At the HSE level, Ti5Al2C3 MAX phase shows a near-Fermi-level density of states (DOS, window half-width ≈ 0.4 eV) of 0.250 states/eV per atom.